compound  system  method  remark  result
amorphous InGaZnO4 with 6.9 OH per nm²  reaction O-H* + SiMe3(NMe2) → O-SiMe3* + HNMe2 (SiMe3(NMe2) = (dimethylamino)trimethylsilane), 1.16 nm² cell  r²SCAN+rVV10  this method missed its lab check on barriers; one patch of a glass that a learned potential made; the slab has a lower form  activation energy from the adsorbed state 0.54 eV; E$_{TS}$ − E(separated reactants) -0.48 eV
Si(111) with every top Si atom bearing a single H  etch step (*Si)SiF3 + HF(g) + HF(g) → *SiH + HF(g) + SiF4(g) (HF breaking the last Si-Si back bond, with a second HF as the proton's relay; once the site has reacted with 2 HF), 1.15 nm² supercell  ωB97M-V//r²SCAN+rVV10 with a CCSD(T) cluster correction  r2SCAN+rVV10 missed its lab check on barriers  activation barrier relative to the adsorbed state 2.01 eV; transition-state energy vs. reactants at infinite separation 1.43 eV; E$_{a}$,rev (from an intermediate) 3.67 eV
ferroelectric orthorhombic hafnium oxide  Be substituting for Hf (BeHf)  DD-RSH-CAM  this charge state isn't settled  d$_{min}$(Be–O), q = +2 1.61 Å; off-center distance of the Be dopant, charge state +2 0.95 Å; d$_{min}$(Be–O), q = +1 1.58 Å; off-center distance of the Be dopant, charge state +1 1.00 Å; d$_{min}$(Be–O), q = 0 1.61 Å; off-center distance of the Be dopant, charge state 0 0.82 Å
rutile-structured TiO$_{2}$ with Ti-site Ge substitution (1 in 8 f.u.)  (110) film clamped to the lattice of SnO2, space group P1, the ideal rutile cell's axes a ≤ b, single domain at 0 K and fixed strain  DFT (PBEsol)  the same calculation in r2SCAN+rVV10 missed its lab check; for one orientation of the dopants; the cell is polar, so this may be a frozen ferroelectric's response; r2SCAN+rVV10 missed a lab check of how strain shifts anatase's soft mode; undoped rutile TiO2 comes out much too soft  induced polarization along the film normal at E = 1 MV/cm (softer bias polarity) 6.23 μC/cm2; out-of-plane W$_{st}$ at 1 MV/cm (softer field polarity) 3.23 J/cm³